DFT (PBEsol) run on OH-terminated Si(111) (one OH per surface Si atom), band of the Hf-Cl stretch of Cl bonded to Hf (mixed with the motion of the slab's own bonds; 2 modes per cell) at the reacting site after the step O-H* + HfCl4 → O-HfCl3* + HCl, 1.2 nm² supercell (remark: not checked against measurements; an idealized termination; the product may have lower forms; less sure, as it couples to atoms that were held; rough, from few k-points) finished: infrared intensity (per cell, summed over both in-plane directions) = 150 km/mol